First-principles data

1. Co₄NiCu₃ (R-3m), neutral vacant Cu site, 32 atoms per supercell: DFT-PBEsol density of states within about 0.4 eV of the Fermi level 1.126 states/eV per atom, spin polarisation near the Fermi level -66.87 %, net spin moment of the cell 27.71 μB, largest spin moment on one atom 1.700 μB
2. Nb3Co (Pm-3n), Ir substituting for Co, 1 in 8: DFT-PBEsol density of states within about 0.4 eV of the Fermi level 1.020 states/eV per atom
3. MgY3Ir2RhZn2 (Amm2): DFT-r2SCAN density of states within about 0.4 eV of the Fermi level 0.473 states/eV per atom
4. SnGe7 (C2/m), neutral Ge vacancy (site 1 of 5), 32-atom cell: HISS density of states within about 0.4 eV of the Fermi level 0.130 states/eV per atom